First-principles data

Formula & Symmetry & Case & Method & Remark & Surface energy per unit area [J m⁻²] \\
\hline
AuAg$_4$Al & Cmmm, #65 & (010) facet, 18.8-Å-thick slab & MS0 & doubtful: it includes the strain energy of another functional's geometry & 1.1 \\
Ti2HfMoC4 & C2/m & (010) surface, 7.7 Å film & PBEsol & - & 3.5 \\
VHf$_3$NbC$_5$ & Imm2, #44 & (010) facet, 9.0-Å-thick slab & rev-vdW-DF2 & doubtful: it includes the strain energy of another functional's geometry & 1.9 \\
MnFeSi & P$\bar{6}$2m, #189 & (10$\bar{1}$0) facet, 16.4-Å-thick slab & PET-OMat-S (machine-learned potential) & - & 2.3 \\